{"compound": "Zr2Fe2RhIrAl2", "space_group": "P-4m2", "method": "r2SCAN meta-GGA", "nearest neighbours (Zr–Fe) [Å]": 2.66, "nearest neighbours (Zr–Rh) [Å]": 2.66, "nearest neighbours (Fe–Al) [Å]": 2.67, "nearest neighbours (Ir–Al) [Å]": 2.67}
{"compound": "Ca2PbMgBr8", "space_group": "P2/m", "method": "r2SCAN+rVV10", "nearest neighbours (Mg–Br) [Å]": 2.67, "nearest neighbours (Ca–Br) [Å]": 2.88, "nearest neighbours (Pb–Br) [Å]": 2.98}
{"compound": "UTe2Br2", "space_group": "P-1", "method": "r2SCAN+rVV10", "nearest neighbours (Te–Te) [Å]": 2.70, "nearest neighbours (U–Br) [Å]": 2.87}
{"compound": "Y3Au4Zn2", "space_group": "Amm2", "method": "r2SCAN meta-GGA", "nearest neighbours (Au–Zn) [Å]": 2.66, "nearest neighbours (Au–Au) [Å]": 2.93, "nearest neighbours (Y–Au) [Å]": 2.95}
{"compound": "BaPu(BO3)2", "space_group": "R-3", "method": "r2SCAN+U", "nearest neighbours (B–O) [Å]": 1.38, "nearest neighbours (Pu–O) [Å]": 2.24, "nearest neighbours (Ba–O) [Å]": 2.76}
{"compound": "Sr2Au2BiP", "space_group": "P-6m2", "method": "r2SCAN+rVV10", "nearest neighbours (Au–Bi) [Å]": 2.67, "nearest neighbours (Au–P) [Å]": 2.67, "nearest neighbours (Sr–Au) [Å]": 3.33}
{"compound": "Sr6Ag5Sn", "space_group": "Cmmm", "method": "r2SCAN meta-GGA", "nearest neighbours (Sr–Ag) [Å]": 3.38, "nearest neighbours (Sr–Sn) [Å]": 3.40}
{"compound": "RhPdPtSn", "space_group": "Pmmm", "method": "r2SCAN meta-GGA", "nearest neighbours (Pd–Pt) [Å]": 2.79, "nearest neighbours (Rh–Sn) [Å]": 2.79}
{"compound": "CaFePdAs2", "space_group": "I-4m2", "method": "r2SCAN meta-GGA", "nearest neighbours (Fe–As) [Å]": 2.47, "nearest neighbours (Pd–As) [Å]": 2.47, "nearest neighbours (Ca–As) [Å]": 3.24}
{"compound": "La3AcO4Cl4", "space_group": "Pmm2", "method": "r2SCAN meta-GGA", "nearest neighbours (La–O) [Å]": 2.37, "nearest neighbours (Ac–O) [Å]": 2.46, "nearest neighbours (Ac–Cl) [Å]": 3.18, "nearest neighbours (La–Cl) [Å]": 3.20}
{"compound": "Sc3Te2", "space_group": "Pnma", "method": "r2SCAN meta-GGA", "nearest neighbours (Sc–Te) [Å]": 2.88}
{"compound": "NaInSeS", "space_group": "I212121", "method": "r2SCAN+rVV10", "nearest neighbours (In–S) [Å]": 2.47, "nearest neighbours (In–Se) [Å]": 2.58, "nearest neighbours (Na–S) [Å]": 2.77}
{"compound": "NiCrTe4", "space_group": "P2/m", "method": "r2SCAN+rVV10", "nearest neighbours (Ni–Te) [Å]": 2.56, "nearest neighbours (Cr–Te) [Å]": 2.67}
{"compound": "K3Li2AlF9", "space_group": "P-3m1", "method": "r2SCAN meta-GGA", "nearest neighbours (Al–F) [Å]": 1.81, "nearest neighbours (Li–F) [Å]": 2.01, "nearest neighbours (K–F) [Å]": 2.74}
{"compound": "TaVSi2As2", "space_group": "P4mm", "method": "r2SCAN meta-GGA", "nearest neighbours (Si–Si) [Å]": 2.44, "nearest neighbours (V–Si) [Å]": 2.54, "nearest neighbours (V–As) [Å]": 2.62, "nearest neighbours (Ta–Si) [Å]": 2.65, "nearest neighbours (Ta–As) [Å]": 2.67}
{"compound": "NbMnGe", "space_group": "P4/nmm", "method": "r2SCAN meta-GGA", "nearest neighbours (Mn–Ge) [Å]": 2.48, "nearest neighbours (Nb–Ge) [Å]": 2.67}
{"compound": "CsFePuCl6", "space_group": "C2", "method": "r2SCAN+U+rVV10", "nearest neighbours (Fe–Cl) [Å]": 2.46, "nearest neighbours (Pu–Cl) [Å]": 2.70, "nearest neighbours (Cs–Cl) [Å]": 3.42}
{"compound": "Tl3TeO3F3", "space_group": "R3m", "method": "r2SCAN meta-GGA", "nearest neighbours (Te–O) [Å]": 1.85, "nearest neighbours (Te–F) [Å]": 1.98, "nearest neighbours (Tl–O) [Å]": 2.59}
{"compound": "Tl2CaF4", "space_group": "I4/mmm", "method": "r2SCAN meta-GGA", "nearest neighbours (Ca–F) [Å]": 2.21, "nearest neighbours (Tl–F) [Å]": 2.56}
{"compound": "Np2ClF6", "space_group": "Immm", "method": "r2SCAN meta-GGA", "nearest neighbours (Np–F) [Å]": 2.29, "nearest neighbours (Np–Cl) [Å]": 2.74}
{"compound": "ScPd4Zn5", "space_group": "P4/mmm", "method": "r2SCAN meta-GGA", "nearest neighbours (Pd–Zn) [Å]": 2.60, "nearest neighbours (Sc–Zn) [Å]": 2.87}
{"compound": "Sr3Ag3Al8", "space_group": "Immm", "method": "r2SCAN meta-GGA", "nearest neighbours (Ag–Al) [Å]": 2.66, "nearest neighbours (Al–Al) [Å]": 2.75, "nearest neighbours (Sr–Al) [Å]": 3.24}
{"compound": "K3AgMnCl6", "space_group": "R-3c", "method": "r2SCAN+U+rVV10", "nearest neighbours (Mn–Cl) [Å]": 2.54, "nearest neighbours (Ag–Cl) [Å]": 2.78, "nearest neighbours (K–Cl) [Å]": 3.15}
{"compound": "MnSn2Te4", "space_group": "C2/m", "method": "r2SCAN+rVV10", "nearest neighbours (Mn–Te) [Å]": 2.80, "nearest neighbours (Sn–Te) [Å]": 2.95}